First-principles data

| compound | symmetry | system | method | work function Φ [eV] | measured |
|---|---|---|---|---|---|
| NiIn4 | Ccce | (110) facet, 11.1 Å thick layer | PBE | 3.89 | - |
| rutile MoO2 | P42/mnm | (001) surface, 6.3 Å film | RPBE | 4.26 | MoO2 (P21/c): work function = 5.9 eV (photoemission spectroscopy) |
| β-cobalt | - | (001) facet, 12.2 Å thick layer | PBEsol | 4.80 | Co (fcc, Fm-3m): work function = 5 eV |
| PdNiSi2 | P21/m | (001) facet, 11.9 Å thick layer | r2SCAN | 4.64 | - |